crystal  symmetry  theory  electron DOS mass [mₑ]  m*_DOS,h [mₑ]
CdZn2Te2S  Cmc21, no. 36  r²SCAN+rVV10, without spin-orbit coupling, at 300 K  0.13  0.90